Computed values

ThTcCo (space group Imma), temperature: 1200
functional: PET-OMat, by classical dynamics
mean linear thermal expansion from 300 K to 1200 K in dynamics under a universal potential: 11.9 10⁻⁶/K

LiMg2CoFeS5 (space group P1), temperature: 1200
functional: PET-OMat, by classical dynamics
mean linear thermal expansion from 300 K to 1200 K in dynamics under a universal potential: 8.5 10⁻⁶/K